Simulation summary

1. CaZnO2 in Pnma: r2SCAN meta-GGA net magnetization 0.0 μB/atom
2. V3Mo5 in P4/mmm: r2SCAN meta-GGA net magnetization 0.0 μB/atom
3. Mn6Co5Ge in Pmmm: r2SCAN meta-GGA net magnetization 1.6 μB/atom
4. AuNb in P4/nmm, tetragonal: r2SCAN meta-GGA (remark: the magnetic order is undecided) net magnetization 0.0 μB/atom
5. NaAsTe$_2$ in C2, monoclinic: r²SCAN+rVV10 net magnetization 0.0 μB/atom
6. Pt$_2$Mn in I4$_1$/amd, tetragonal: r2SCAN meta-GGA net magnetization 0.0 μB/atom
7. Be$_2$Ge$_2$Sb$_3$P in C2, monoclinic: r2SCAN meta-GGA net magnetization 0.0 μB/atom
8. Ga$_4$SbP$_3$ in Amm2, orthorhombic: r²SCAN+rVV10 net magnetization 0.0 μB/atom
9. GaCdSbTe in R3m, rhombohedral: HSE06 hybrid DFT net magnetization 0.0 μB/atom
10. AlI$_3$Cl$_4$ in Pmn2$_1$, orthorhombic: r²SCAN+rVV10 net magnetization 0.0 μB/atom
11. 4H-ZnS: r²SCANh net magnetization 0.0 μB/atom
12. Pd$_4$Y$_3$ in R$\bar{3}$, rhombohedral: r2SCAN meta-GGA net magnetization 0.0 μB/atom